Simulation summary

| Crystal | Space group | System | Theory | Remark | Result |
|---|---|---|---|---|---|
| GaPd₆Te | P4/mmm | - | PET-OMat-S (machine-learned potential) | - | lowest optical phonon at the zone centre (negative if imaginary) 29.72 cm⁻¹ |
| ZrCrGaC | P3m1 | - | MACE-MPA-0 (machine-learned potential) | - | lowest optical phonon at the zone centre (negative if imaginary) 41.17 cm⁻¹ |
| CdHgSSe | P3m1 | -2.4% biaxial strain in the (0001) plane, other dimensions held | GGA-PBEsol | - | lowest optical phonon at the zone centre (negative if imaginary) 20.92 cm⁻¹ |
| K₃Na₂AuO₂Te | P-4m2 | - | GGA-PBEsol | - | lowest optical phonon at the zone centre (negative if imaginary) 42.37 cm⁻¹; mean electronic relative permittivity 3.590; long-wavelength refractive index (mean over directions) 1.895 |
| CsRb₃Gd₄S₈ | R-3m | - | HSE | - | lowest optical phonon at the zone centre (negative if imaginary) 56.33 cm⁻¹ |
| La₁₂Sn₃Al | P4/mmm | - | GGA-PBEsol | - | lowest optical phonon at the zone centre (negative if imaginary) 34.31 cm⁻¹ |
| Ir₃Cu | I4/mmm | - | MACE-MPA-0 (machine-learned potential) | - | lowest optical phonon at the zone centre (negative if imaginary) 105.9 cm⁻¹ |
| Hf₂Co₂Pt | P4/mbm | - | PET-OMat-S (machine-learned potential) | - | lowest optical phonon at the zone centre (negative if imaginary) 56.11 cm⁻¹ |
| NbIrCuAl₅ | P3m1 | - | PET-OMat-S (machine-learned potential) | - | lowest optical phonon at the zone centre (negative if imaginary) 82.87 cm⁻¹ |
| C4H12I2CuN20 | P4nc | - | rVV10 | - | lowest optical phonon at the zone centre (negative if imaginary) -25.65 cm⁻¹ |
| B5P2AsSb2 | Imm2 | - | PET-OMAD-S (machine-learned potential) | - | lowest optical phonon at the zone centre (negative if imaginary) 94.57 cm⁻¹ |
| NiGeO₃ | R-3 | - | SevenNet-0 (machine-learned potential) | - | lowest optical phonon at the zone centre (negative if imaginary) 146.6 cm⁻¹ |
| Ag₂CaGe | Fm-3m | - | HSE | - | lowest optical phonon at the zone centre (negative if imaginary) 80.94 cm⁻¹ |
| C₃H₆NSb | C2/c | at 1 GPa | r²SCAN+D3(BJ) | - | lowest optical phonon at the zone centre (negative if imaginary) 35.02 cm⁻¹ |
| Ir3Au2 | R-3m | - | PET-OMat-S (machine-learned potential) | - | lowest optical phonon at the zone centre (negative if imaginary) 36.14 cm⁻¹ |
| PtCuGaCd | F-43m | - | HSE | - | lowest optical phonon at the zone centre (negative if imaginary) 89.46 cm⁻¹ |
| C₂₆H₁₀N₄ | P-1 | at 6 GPa | rVV10 | doubtful: the cell isn't fully relaxed | lowest optical phonon at the zone centre (negative if imaginary) 56.31 cm⁻¹ |
| GeC | P63/mmc | -1.2% uniaxial strain along [0001] | GFN1-xTB (tight binding) | doubtful: it relaxed to a cell whose proportions differ from the given one's by over 8% | lowest optical phonon at the zone centre (negative if imaginary) 20.32 cm⁻¹ |
| Sr₂Pd₂Ag | Immm | - | HSE | - | lowest optical phonon at the zone centre (negative if imaginary) 69.71 cm⁻¹ |
| Sr₂Au₆Pb | Fm-3m | - | PET-MAD-S 1.6 (machine-learned potential) | - | lowest optical phonon at the zone centre (negative if imaginary) 35.67 cm⁻¹ |
| MgCu₂HfSe₄ | I-4 | - | PET-OMAD-S (machine-learned potential) | - | lowest optical phonon at the zone centre (negative if imaginary) 50.98 cm⁻¹ |
| HfScZn₄ | P6₃mc | - | GGA-PBEsol | - | lowest optical phonon at the zone centre (negative if imaginary) 63.16 cm⁻¹ |
| Na₃PuO₄ | Fmmm | - | PET-OMat-S (machine-learned potential) | - | lowest optical phonon at the zone centre (negative if imaginary) 23.47 cm⁻¹ |
| Bi₂CF₂ | P-3m1 | - | r²SCAN | - | lowest optical phonon at the zone centre (negative if imaginary) -98.85 cm⁻¹ |
| NiCu4Al2 | R-3m | - | EAM (force field) | doubtful: it relaxed to a cell whose proportions differ from the given one's by over 8% | lowest optical phonon at the zone centre (negative if imaginary) 35.66 cm⁻¹ |
| BaMg2Si2O7 | C2/c | +1.5% biaxial strain in the (001) plane | rigid-ion Morse (force field) | - | lowest optical phonon at the zone centre (negative if imaginary) 52.46 cm⁻¹ |
| La3IrCuNiAl3 | P-62m | - | PET-OMat-S (machine-learned potential) | - | lowest optical phonon at the zone centre (negative if imaginary) 63.39 cm⁻¹ |
| Nb5Pd2 | I4/mmm | - | GGA-PBEsol | - | lowest optical phonon at the zone centre (negative if imaginary) 64.12 cm⁻¹ |
| MgAs₂ | Cmce | - | SevenNet-l3i5 (machine-learned potential) | - | lowest optical phonon at the zone centre (negative if imaginary) 45.83 cm⁻¹ |
| VFe₂Pd₆ | Fmmm | - | GGA-PBEsol | doubtful | lowest optical phonon at the zone centre (negative if imaginary) 121.5 cm⁻¹ |
| Cd3SbI3 | Pm | - | SG4 | - | lowest optical phonon at the zone centre (negative if imaginary) 18.50 cm⁻¹ |
| Ga₃Cd₂ | R-3m | - | GGA-PBEsol | - | lowest optical phonon at the zone centre (negative if imaginary) 51.38 cm⁻¹ |